Computed values

Experiment gives unstrained GdCo3B2 (P6/mmm) a saturation moment per atom of 1.15 μB.
Q: What does r²SCAN give for GdCo3B2 in P6/mmm, no. 191 (-3% uniaxial strain along [0001])?
A: The net magnetization is 1.3 μB per atom.

Q: What does GGA-PBE give for Co3Pt3Al2 in Fmmm, no. 69 (spins alternating (001) planes)?
A: The net magnetization is 0.0 μB per atom.

Task: estimate the GGA-PBE result for CoNiSi2 in Pmm2 (+3% shear strain between [001] and [010]).
Answer: net magnetization 0.1 μB per atom

Task: estimate the optB88-vdW result for ilmenite TiFeO3 (+3% biaxial strain in the (0001) plane).
Answer: net magnetization 0.8 μB per atom

Task: estimate the GGA-PBE result for NdTe in Fm-3m.
Answer: net magnetization 1.9 μB per atom

Q: What does r²SCAN give for Ni2AlFe in P4/mmm, no. 123?
A: The net magnetization is 1.0 μB per atom.

Task: estimate the GGA-PBEsol result for FeNbO4 in F222.
Answer: net magnetization 0.0 μB per atom

Q: What does r²SCAN give for TiVO4 in P21/m, no. 11 (-4.5% biaxial strain in the (100) plane)?
A: The net magnetization is 0.2 μB per atom.

Task: estimate the GGA-PBE result for ScMnCo in Imma (remark: not the ground state).
Answer: net magnetization 0.4 μB per atom

Q: What does r²SCAN give for MnFePtNi in P3m1?
A: The net magnetization is 1.8 μB per atom.

Task: estimate the GGA-PBE result for ScBiRu2O6 in R3, no. 146.
Answer: net magnetization 0.2 μB per atom

Q: What does GGA-PBE give for Sr2MgReO6 in Fm-3m, no. 225?
A: The net magnetization is 0.1 μB per atom.

Q: What does DFT-LDA give for MoCrTe6 in Fm-3m, no. 225?
A: The net magnetization is 0.3 μB per atom.

Task: estimate the HSE result for Fe2OSe in Cmmm (+2% biaxial strain in the (001) plane).
Answer: net magnetization 0.0 μB per atom

Q: What does GGA-PBEsol give for LaHo3N4 in Pm-3m, no. 221?
A: The net magnetization is 1.5 μB per atom.

Q: What does GGA-PBEsol give for MnFe in Pm-3m, no. 221 (+3% uniaxial strain along [111])?
A: The net magnetization is 1.5 μB per atom.